First-principles data

* SnZrS4 in No. 7: r²SCAN electron effective mass 0.64 m0
* NbTaAlYO8 in No. 3, uniaxial strain ε = -1% along [010]: PBEsol (remark: doubtful) electron effective mass 4.55 m0